Calculated properties

At the r2SCAN level, Ag5PS4Br2 (Amm2) shows an energy separation between the two highest valence bands of 0.06 eV.
At the r2SCAN shifted to the HSE06 gap level, Hg2Ta2F11 (C2/c) shows a n(589 nm) nearly ⊥ bc of 1.08, a n (E ∥ b, λ = 589 nm) of 1.67 and an index of refraction at 589 nm for light polarized 3° from the c-axis of 1.78.
According to r2SCAN, Sr2Pd6ZnSi (C2/m) has a Bader partial charge averaged over Sr sites of 1.43 e, a Bader partial charge averaged over Pd sites of -0.65 e, a Bader partial charge averaged over Zn sites of 0.18 e and a Bader partial charge averaged over Si sites of 0.88 e.
At the r2SCAN+U level, Ba2LaFe3O8 (P4/mmm) shows an elastic constant C11 of 231 GPa, an elastic constant C12 of 144 GPa, an elastic constant C13 of 84.6 GPa, an elastic constant C33 of 190 GPa, an elastic constant C44 of 72.4 GPa and an elastic constant C66 of 120 GPa.
At the r2SCAN level, KPd2O3 (R-3m) shows a rigidity modulus of 30.8 GPa, a Young's modulus of 80.7 GPa, a Poisson's ratio of 0.31, a crystal density of 5.00 g/cm3, a K of 68.0 GPa and a Ranganathan–Ostoja-Starzewski anisotropy index of 1.3.
According to r2SCAN, Hf3Ni2Au3 (P-62m) has a n(Hf 5d) per atom summed over filled states of 3.1, an occupied Hf 5d band centre relative to EF of -2.92 eV, a n(Ni 3d) per atom summed over filled states of 8.8, an occupied Ni 3d band centre relative to EF of -2.42 eV, a n(Au 5d) per atom summed over filled states of 9.5 and an occupied Au 5d band centre relative to EF of -5.41 eV.
According to r2SCAN, Pd3PtSi4 (Pm) has a real dielectric function ε1(633 nm) of 5.9 and an imaginary part of the dielectric function at 633 nm of 16.
At the r2SCAN+rVV10 level, CaB2N2H10 (calcium amidoborane) (C2) shows a minimum nitrogen–hydrogen bond distance d_min of 1.02 Å, a minimum boron–hydrogen bond distance d_min of 1.22 Å and a minimum calcium–hydrogen bond distance d_min of 2.28 Å.
According to r2SCAN, Zr3CoN (Cmcm) has an elastic constant C44 of 64.6 GPa, an elastic constant C55 of 106 GPa and an elastic constant C66 of 94.7 GPa.
At the r2SCAN level, Sr2Cu(PO4)2 (C2/m) shows an atomic volume of 14.2 Å³ per atom.
According to r2SCAN, La2TaRh3Ge4 (P-4m2) has a D(EF) with spin-orbit interaction of 0.65 per eV per atom.
At the r2SCAN level, VPd12Bi3 (P4/mmm) shows a mean Bader basin volume V_Bader of V of 10.6 Å³, a mean Bader basin volume V_Bader of Pd of 16.6 Å³ and a mean Bader basin volume V_Bader of Bi of 18.7 Å³.